Computed values

Calculations on BiGa2P (R3m) (-3% uniaxial deformation along [0001]) with SevenNet-l3i5 (machine-learned potential) yield a strain energy of 4.794 meV/atom and a uniaxial stress σ (positive in tension) of -1.951 GPa.

With PW91, we obtain for HgZnSe2 (P3m1) (-2.4% uniaxial strain along [1-100]) a strain energy of 1.701 meV/atom and a uniaxial stress σ (positive in tension) of -0.879 GPa.

With PET-OMAD-S+D3(BJ) (machine-learned potential), we obtain for HgSeTeZn (R3m) (+2% axial strain along [11-20] at fixed cross-section) a strain energy of 2.733 meV/atom and a uniaxial stress σ (positive in tension) of 1.591 GPa.

Calculations on CdHgSeTe (P3m1) (-2% equibiaxial strain in (0001)) with TPSS yield a strain energy of 5.735 meV/atom and a mean in-plane stress (negative in compression) of -1.387 GPa.

With PET-OMAD-S (machine-learned potential), we obtain for InN5Sc4 (R-3m) (-0.75% equibiaxial strain in (0001)) a strain energy of 1.791 meV/atom and a mean in-plane stress (negative in compression) of -3.388 GPa.

With rigid-ion Morse (force field), we obtain for O6Si2Sn (C2) (-0.5% uniaxial deformation along [100]) (remark: doubtful: it relaxed to a cell whose proportions differ from the given one's by over 8%) a strain energy of 0.059 meV/atom and a uniaxial stress σ (positive in tension) of -0.210 GPa.

With vdW-DF-C09, we obtain for IrMn6Pt (P-6m2) (+1% equibiaxial strain in (0001)) (remark: doubtful: it includes the strain energy of another functional's geometry) a strain energy of 13.21 meV/atom.

With PET-OMat-S (machine-learned potential), we obtain for HfN4VZr2 (Pmm2) (+2.4% uniaxial deformation along [010]) a strain energy of 8.463 meV/atom and a uniaxial stress σ (positive in tension) of 9.630 GPa.

With revTPSS, we obtain for GeHfO7Sc2 (Cm) (biaxially strained by +2% in the (001) plane, cell otherwise fixed) a strain energy of 9.041 meV/atom and a mean in-plane stress (negative in compression) of 5.767 GPa.

Calculations on Co3FePt4 (P-4m2) (biaxially strained by +1.5% in the (001) plane, cell otherwise fixed) with EAM (force field) yield a strain energy of 9.057 meV/atom and a mean in-plane stress (negative in compression) of 7.316 GPa.

With SevenNet-l3i5 (machine-learned potential), we obtain for ZrMoN2 (P-6m2) (+2% biaxial strain in the (0001) plane) a strain energy of 12.59 meV/atom and a mean in-plane stress (negative in compression) of 8.352 GPa.

Calculations on WMo3N4 (P-3m1) (+1.5% biaxial strain in the (0001) plane) with PET-OMat-S (machine-learned potential) yield a strain energy of 9.715 meV/atom and a mean in-plane stress (negative in compression) of 9.971 GPa.

Calculations on AlGaP2 (P-4m2) (+1.6% uniaxial deformation along [100]) with SevenNet-0 (machine-learned potential) yield a strain energy of 1.390 meV/atom and a uniaxial stress σ (positive in tension) of 1.349 GPa.

Calculations on Li4AgF5 (C2/m) (+1.5% biaxial strain in the (001) plane) with DFT (PBEsol) yield a strain energy of 0.987 meV/atom and a mean in-plane stress (negative in compression) of 1.479 GPa.

Calculations on GeSi5 (C2/m) (+1.2% equibiaxial strain in (100)) with PET-OMat-S (machine-learned potential) yield a strain energy of 2.936 meV/atom and a mean in-plane stress (negative in compression) of 1.880 GPa.

Calculations on Cd4KP3 (R-3m) (+3% equibiaxial strain in (0001)) with PET-OMAD-S (machine-learned potential) yield a strain energy of 13.74 meV/atom and a mean in-plane stress (negative in compression) of 2.941 GPa.

With MACE-MPA-0 (machine-learned potential), we obtain for B4MnV (Pmmm) (biaxially strained by +2.4% in the (100) plane, cell otherwise fixed) a strain energy of 14.60 meV/atom and a mean in-plane stress (negative in compression) of 11.95 GPa.

With MACE-MPA-0 (machine-learned potential), we obtain for BaO6SrTi2 (Fm-3m) (+1.5% equibiaxial strain in (111)) a strain energy of 6.387 meV/atom and a mean in-plane stress (negative in compression) of 5.252 GPa.

Calculations on Al4GaP5 (I-4m2) (+1% equibiaxial strain in (001)) with PET-MAD-S 1.6 (machine-learned potential) yield a strain energy of 1.559 meV/atom and a mean in-plane stress (negative in compression) of 1.206 GPa.

With DFT (PBEsol), we obtain for zinc-blende SeZn (+1% equibiaxial strain in (001)) a strain energy of 0.972 meV/atom and a mean in-plane stress (negative in compression) of 0.764 GPa.

Calculations on TiO2 (P3121) (-2% biaxial strain in the (0001) plane) with PET-OMAD-S+D3(BJ) (machine-learned potential) yield a strain energy of 0.769 meV/atom and a mean in-plane stress (negative in compression) of -0.412 GPa.

With rigid-ion Morse (force field), we obtain for Mg3O4Zn (Cmmm) (+1.5% uniaxial deformation along [100]) a strain energy of 1.677 meV/atom and a uniaxial stress σ (positive in tension) of 3.763 GPa.

With DFT (PBEsol), we obtain for cubic double perovskite O6Pb2SbSc (+4.5% equibiaxial strain in (001)) a strain energy of 45.56 meV/atom and a mean in-plane stress (negative in compression) of 11.29 GPa.

Calculations on rutile SnO2 (P42/mnm) (+2% biaxial strain in the (110) plane) with AM05 yield a strain energy of 14.41 meV/atom and a mean in-plane stress (negative in compression) of 9.364 GPa.